Within a photodiode's simulation (drift-diffusion, with HSE06's gap and AMSET on r2SCAN's bands), monoclinic ScOF (wavelength: 160, thickness: 2000, diameter: 50, bias: 3, gap: HSE06, bands: semilocal) is found to have a QE at 160 nm of 100 %.